Relaxed structures from a DFT study of these cases:
- the sublimation Er2(OtBu)2(C5H5)4(s) → Er2(OtBu)2(C5H5)4(g); molecular crystal
- the sublimation 1/2 Er2(OtBu)2(C5H5)4(s) → ErC14H19O(g); molecular crystal
- gaseous Er2(OtBu)2(C5H5)4 in the saturated vapor over solid Er2(OtBu)2(C5H5)4; molecular crystal
- gaseous ErC14H19O in the saturated vapor over solid Er2(OtBu)2(C5H5)4; molecular crystal
- gaseous ErC14H19O, the monomer of Er2(OtBu)2(C5H5)4

They can include metastable forms, forms that only their symmetry keeps from distorting, and reference structures, such as a clean host or a free molecule. Many lattices were held, and may come from another functional.

The crystal (ErC14H19O), relaxed in rev-vdW-DF2 with the lattice free:
{"group": "P2_1/c", "cell": {"a": 8.271, "b": 15.596, "c": 11.428, "beta": 122.8}, "sites": [["C", "4e", 0.0541, 0.616, 0.2461], ["C", "4e", 0.0714, 0.0964, 0.6418], ["C", "4e", 0.0791, 0.1043, 0.7688], ["C", "4e", 0.1676, 0.6698, 0.4844], ["C", "4e", 0.2035, 0.1561, 0.6451], ["C", "4e", 0.2174, 0.1676, 0.8506], ["C", "4e", 0.2313, 0.6421, 0.3867], ["C", "4e", 0.2923, 0.0096, 0.1821], ["C", "4e", 0.2957, 0.1992, 0.7748], ["C", "4e", 0.3265, 0.7192, 0.3637], ["C", "4e", 0.3969, 0.0866, 0.2099], ["C", "4e", 0.4041, 0.5476, 0.7953], ["C", "4e", 0.4235, 0.0047, 0.6063], ["C", "4e", 0.4264, 0.5778, 0.1592], ["Er", "4e", 0.4126, 0.0354, 0.8324], ["H", "4e", 0.007, 0.5684, 0.7023], ["H", "4e", 0.0223, 0.5533, 0.9437], ["H", "4e", 0.0271, 0.0647, 0.242], ["H", "4e", 0.0426, 0.1716, 0.3013], ["H", "4e", 0.0796, 0.6203, 0.4925], ["H", "4e", 0.0797, 0.7285, 0.4439], ["H", "4e", 0.0956, 0.5948, 0.1737], ["H", "4e", 0.1524, 0.5034, 0.5887], ["H", "4e", 0.2193, 0.7289, 0.8157], ["H", "4e", 0.2305, 0.1665, 0.5629], ["H", "4e", 0.2558, 0.1887, 0.9532], ["H", "4e", 0.2928, 0.6839, 0.5896], ["H", "4e", 0.3106, 0.0301, 0.5058], ["H", "4e", 0.3152, 0.6265, 0.1059], ["H", "4e", 0.3487, 0.1426, 0.1428], ["H", "4e", 0.3629, 0.6118, 0.807], ["H", "4e", 0.3737, 0.7032, 0.2932], ["H", "4e", 0.402, 0.2499, 0.3082], ["H", "4e", 0.4499, 0.7434, 0.4622], ["O", "4e", 0.3644, 0.5691, 0.4463]]}

A free molecule (28 C, 2 Er, 38 H and 2 O atoms), relaxed in rev-vdW-DF2:
70
pbc="F F F"
H 3.104 0.808 -3.486
H 1.409 0.28 -3.489
H 2.641 -0.667 -2.612
H 3.297 1.97 0.022
H 4.194 1.665 -1.485
H 3.696 0.297 -0.466
H 0.706 2.593 -2.596
H 2.423 3.026 -2.747
H 1.581 3.287 -1.2
H -3.104 -0.808 3.486
H -1.409 -0.28 3.489
H -2.641 0.667 2.612
H -3.297 -1.97 -0.022
H -4.194 -1.665 1.485
H -3.696 -0.297 0.466
H -0.706 -2.593 2.596
H -2.423 -3.026 2.747
H -1.581 -3.287 1.2
H -0.581 1.303 -4.129
H -3.054 2.031 -3.382
H -0.138 -1.204 -3.201
H -4.146 0.002 -1.977
H -2.32 -2.009 -1.891
H -3.643 3.113 -1.389
H -3.732 2.01 1.056
H -1.152 4.067 -1.797
H -1.286 2.297 2.186
H 0.295 3.565 0.448
H 3.643 -3.113 1.389
H 3.732 -2.01 -1.056
H 1.152 -4.067 1.797
H 1.286 -2.297 -2.186
H -0.295 -3.565 -0.448
H 0.581 -1.303 4.129
H 3.054 -2.031 3.382
H 0.138 1.204 3.201
H 4.146 -0.002 1.977
H 2.32 2.009 1.891
O 1.032 0.623 -0.777
O -1.032 -0.623 0.777
C 2.314 0.346 -2.874
C 3.389 1.289 -0.834
C 1.668 2.611 -2.06
C -2.314 -0.346 2.874
C -3.389 -1.289 0.834
C -1.668 -2.611 2.06
C 2.079 1.202 -1.622
C -2.079 -1.202 1.622
C -1.265 0.707 -3.527
C -2.573 1.086 -3.143
C -1.035 -0.612 -3.049
C -3.143 0.021 -2.401
C -2.189 -1.035 -2.357
C -2.811 3.049 -0.693
C -2.854 2.458 0.592
C -1.5 3.545 -0.907
C -1.574 2.616 1.19
C -0.741 3.286 0.269
C 2.811 -3.049 0.693
C 2.854 -2.458 -0.592
C 1.5 -3.545 0.907
C 1.574 -2.616 -1.19
C 0.741 -3.286 -0.269
C 1.265 -0.707 3.527
C 2.573 -1.086 3.143
C 1.035 0.612 3.049
C 3.143 -0.021 2.401
C 2.189 1.035 2.357
Er -1.202 0.923 -0.856
Er 1.202 -0.923 0.856

A free molecule (14 C, 1 Er, 19 H and 1 O atoms), relaxed in rev-vdW-DF2:
35
pbc="F F F"
H -3.17 2.759 -0.981
H -2.21 2.489 0.502
H -3.164 1.153 -0.199
H -0.917 0.597 -3.159
H -2.392 1.605 -3.195
H -2.4 0.037 -2.339
H -0.103 3.286 -0.663
H -1 3.57 -2.183
H 0.433 2.5 -2.175
H -0.473 1.345 2.891
H 1.8 -0.006 3.483
H -2.313 -0.439 2.074
H 1.353 -2.626 3.02
H -1.191 -2.902 2.165
H 3.514 -1.828 1.229
H 1.793 -3.659 0.245
H 3.527 0.29 -0.45
H 0.738 -2.667 -2.042
H 1.797 -0.223 -2.457
O -0.566 0.678 -0.53
C -2.545 2.031 -0.441
C -1.79 0.923 -2.574
C -0.45 2.816 -1.597
C -1.331 1.602 -1.277
C -0.325 0.269 2.807
C 0.875 -0.441 3.104
C -1.296 -0.67 2.384
C 0.636 -1.82 2.879
C -0.698 -1.962 2.412
C 2.92 -1.728 0.322
C 2.013 -2.687 -0.192
C 2.919 -0.608 -0.557
C 1.456 -2.163 -1.395
C 2.028 -0.887 -1.627
Er 0.531 -0.637 0.514

A free molecule (14 C, 1 Er, 19 H and 1 O atoms), relaxed in rev-vdW-DF2:
35
pbc="F F F"
H -0.3 -1.136 3.153
H -2.016 -1.459 3.532
H -1.503 0.179 3.034
H -1.469 -2.982 0.089
H -1.998 -3.368 1.753
H -0.282 -2.995 1.423
H -3.173 0.199 1.133
H -3.749 -1.433 1.578
H -3.163 -1.112 -0.081
H 3.15 -0.623 -2.306
H 1.954 1.54 -3.389
H 1.226 -2.448 -1.751
H -0.696 1.05 -3.523
H -1.144 -1.411 -2.495
H 1.003 3.699 -1.29
H -0.493 3.212 0.915
H 3.32 2.34 -1.038
H 0.899 1.551 2.515
H 3.265 1.026 1.32
O -0.674 -0.501 0.599
C -1.338 -0.898 2.87
C -1.319 -2.741 1.153
C -3.005 -0.879 0.984
C -1.573 -1.247 1.395
C 2.081 -0.498 -2.473
C 1.455 0.633 -3.056
C 1.07 -1.464 -2.19
C 0.058 0.38 -3.11
C -0.176 -0.924 -2.591
C 1.28 3.054 -0.458
C 0.494 2.801 0.706
C 2.502 2.35 -0.321
C 1.232 1.942 1.557
C 2.466 1.646 0.914
Er 0.614 0.517 -0.553

A free molecule (14 C, 1 Er, 19 H and 1 O atoms), relaxed in rev-vdW-DF2:
35
pbc="F F F"
H -3.195 -0.251 -0.958
H -3.297 -1.028 -2.564
H -2.335 0.463 -2.35
H -0.894 -3.202 -0.574
H -2.435 -3.235 -1.479
H -2.339 -2.396 0.096
H -0.272 -0.673 -3.281
H -1.167 -2.201 -3.519
H 0.328 -2.184 -2.539
H 0.547 -1.653 3.055
H 1.9 0.622 3.607
H 1.453 -2.613 0.702
H 3.654 1.054 1.601
H 3.384 -0.955 -0.189
H 1.923 3.308 -0.494
H -0.487 2.699 -1.568
H 1.693 3.186 2.19
H -2.2 2.218 0.45
H -0.857 2.528 2.781
O -0.572 -0.562 -0.648
C -2.631 -0.485 -1.875
C -1.79 -2.618 -0.833
C -0.578 -1.614 -2.797
C -1.386 -1.311 -1.528
C 1.313 -1.196 2.429
C 2.031 -0.001 2.724
C 1.805 -1.715 1.204
C 2.951 0.226 1.671
C 2.804 -0.829 0.725
C 1.023 3.042 0.059
C -0.249 2.74 -0.507
C 0.898 2.995 1.472
C -1.15 2.487 0.555
C -0.438 2.632 1.781
Er 0.565 0.519 0.601
